Computed values

Si2CN4 [Aea2, No. 41], Cl interstitial (Cl_i)
functional: hybrid DFT (HSE06)
remark: this charge state isn't settled
nearest-neighbour Cl–C distance, charge state -3: 1.87 angstrom